[transition-state theory on r²SCAN+rVV10] amorphous HfO₂ film surface with an areal OH density of 6.7/nm², reaction [C4H9S]* + InMe3 → Me* + [C4H9S]InMe2 (InMe3 = trimethylindium) at a full inhibitor layer of butanethiol (bound by BuSH + OH* → C4H9S* + H2O; 3.3 per nm²), less one molecule per cell,, 1.19 nm² cell, gas at 10 Pa (remark: not checked against measurements; no saddle was found; one patch of a glass that a learned potential made; the products lie above the transition state; with estimated vibrations): log10 of the net rate per site in s⁻¹ at 150 °C, for this reaction in the absence of competing ones = -14.9, log10 of the net rate per site in s⁻¹ at 250 °C, for this reaction in the absence of competing ones = -11.0, log10 of the net rate per site in s⁻¹ at 350 °C, for this reaction in the absence of competing ones = -8.3
[transition-state theory on rev-vdW-DF2//r²SCAN+rVV10] α-cristobalite SiO₂(101) with a surface Si-H density of 4.9 nm⁻², reaction Si-H* + Mo(PhEt)2 → Si-Mo(PhEt)(PhEt·H)* (Mo(PhEt)2 = bis(ethylbenzene)molybdenum), 1.63 nm² cell, gas at 10 Pa (remark: this method missed its lab check on sticking probabilities; a lower path may exist; the path runs on past a lower product; the product can fall back, so it assumes a further step that takes 1 s; the saddle may be that of another motion; with estimated vibrations): log10 of the net rate per site in s⁻¹ at 150 °C, for this reaction in the absence of competing ones = -23.8, log10 of the net rate per site in s⁻¹ at 250 °C, for this reaction in the absence of competing ones = -21.8, log10 of the net rate per site in s⁻¹ at 350 °C, for this reaction in the absence of competing ones = -20.5, log10 of the net rate per site in s⁻¹ at 450 °C, for this reaction in the absence of competing ones = -19.5
[transition-state theory on r²SCAN+rVV10] clean (100)-oriented TiN surface, reaction [C2H3O2]* + RuCpEt(CO)2 → [C2H3O2]Ru(C5H5)Et(CO)* + CO (RuCpEt(CO)2 = dicarbonyl(cyclopentadienyl)(ethyl)ruthenium) at a full inhibitor layer of acetic acid (bound by AcOH → C2H3O2* + ½ H2; 5.6 per nm²), 1.78 nm² cell, gas at 10 Pa (remark: not checked against measurements; from a constrained structure, not a true saddle; the final products' energy is unknown; with estimated vibrations): log10 of the net rate per site in s⁻¹ at 150 °C, for this reaction in the absence of competing ones = -57.8, log10 of the net rate per site in s⁻¹ at 250 °C, for this reaction in the absence of competing ones = -47.2, log10 of the net rate per site in s⁻¹ at 350 °C, for this reaction in the absence of competing ones = -39.9
[transition-state theory on r²SCAN+rVV10] pristine W(110), reaction [C8H20NSi]* + HfCl4 → Cl* + [C8H20NSi]HfCl3* at a full inhibitor layer of (tert-butyl)(dimethylamino)dimethylsilane (bound by SiMe2(tBu)(NMe2) → SiC8H20N* + ½ H2; 2.0 per nm²), 1.48 nm² cell, gas at 10 Pa (remark: not checked against measurements; an unconfirmed saddle; the product can fall back, so it assumes a further step that takes 1 s; with estimated vibrations): log10 of the net rate per site in s⁻¹ at 150 °C, for this reaction in the absence of competing ones = -19.4, log10 of the net rate per site in s⁻¹ at 250 °C, for this reaction in the absence of competing ones = -18.3, log10 of the net rate per site in s⁻¹ at 350 °C, for this reaction in the absence of competing ones = -17.6